{"compound": "Rb2CrTe3O12", "space_group": "R-3m", "method": "r2SCAN meta-GGA", "energy above hull (E_hull) [meV per atom]": 0.0, "atomization energy per atom [eV per atom]": 4.03, "mass per unit volume [g/cm³]": 5.22, "ΔHf (incl. SOC) [eV per atom]": -1.469}
{"compound": "DyCrO₄", "space_group": "I4₁22", "method": "HSE06 hybrid DFT", "remark": "4f levels left out", "calculated band gap Eg [eV]": 1.98}
{"compound": "AuRuF6", "space_group": "C2/m", "method": "r²SCAN+rVV10", "electron effective mass [mₑ]": 6.60}
{"compound": "Na3Ag3P2", "space_group": "R-3m", "method": "r²SCAN shifted to the HSE06 gap", "index of refraction at 589 nm for light polarized perpendicular to the c-axis": 4.45, "refractive index n in the crystallographic c direction at λ = 589 nm": 3.40}
{"compound": "EuMgGa₃", "space_group": "I4̄m2", "method": "r2SCAN meta-GGA", "mean Bader atomic volume of europium [Å³]": 21.3, "mean Bader atomic volume of magnesium [Å³]": 6.9, "mean Bader atomic volume of gallium [Å³]": 25.6}
{"compound": "Sr₃ScZr₂As₆", "space_group": "C2/m", "method": "r²SCAN+rVV10", "plasma frequency [eV]": 2.60, "square root of the mean-square Fermi velocity [×10⁵ m/s]": 5.17, "ρ0λ product [×10⁻¹⁶ Ω m²]": 40.1, "lowest Drude plasma frequency [eV]": 2.00, "largest principal plasma frequency [eV]": 2.85, "resistivity × MFP along the best axis [×10⁻¹⁶ Ω m²]": 33.2}
{"compound": "InMo₂O₇F", "space_group": "P2/c", "method": "r2SCAN meta-GGA", "elastic stiffness C46 [GPa]": -0.7}
{"compound": "K6Na15Tl18H", "space_group": "Pm-3", "method": "r2SCAN meta-GGA", "number of electrons in occupied 1s states per H atom": 0.8, "VBM-referenced center of mass of the occupied H 1s partial DOS [eV]": -4.82}
{"compound": "Re₄Si₇", "space_group": "Cm", "method": "r2SCAN meta-GGA", "calculated fundamental gap including spin–orbit effects [eV]": 0.00, "measured": "ReSi1.75 (alloy): band gap = 0.16 eV (single crystal, from high-temperature intrinsic region, resistivity vs temperature)"}
{"compound": "Ba₂MgAu₃Sn₄", "space_group": "P4̄m2", "method": "r2SCAN meta-GGA", "E_form [eV per atom]": -0.64}
{"compound": "RbCaMnCl₆", "space_group": "C2", "method": "r²SCAN+U+rVV10", "electron effective mass [mₑ]": 13.00}
{"compound": "La₅Rh₂Sn", "space_group": "I4/mcm", "method": "r2SCAN meta-GGA", "mean Bader atomic volume of lanthanum [Å³]": 26.3, "mean Bader atomic volume of rhodium [Å³]": 29.3, "mean Bader atomic volume of tin [Å³]": 42.8}